DFT results

Ce₃YAu₈In₄ [R3̄m] / DFT (r2SCAN) (remark: the magnetic order is undecided) / largest atom-resolved magnetic moment: 0.92 μ_B / μ_0M_s: 0.00 T / magnitude of the spin polarisation of the Fermi-level density of states: 0.00 % / min(E_non-FM) − EFM: -2 meV per magnetic atom